Calculated properties

Compound, Symmetry, Method, Result
V2O5, P21/c, r2SCAN+rVV10, mean electron mass 1.10 m_e
AgBi2RuO8, Cmmm, r2SCAN meta-GGA, computed band gap 0.00 eV